DFT results

- cubic CoBaAgH6 (F-43m): MACE-MPA-0 (machine-learned potential) formation energy from the elements -0.2 eV/atom
- cubic Hg3BeS4 (P-43m): HSE06 (remark: doubtful: two programs disagree under PBEsol) formation energy from the elements -0.4 eV/atom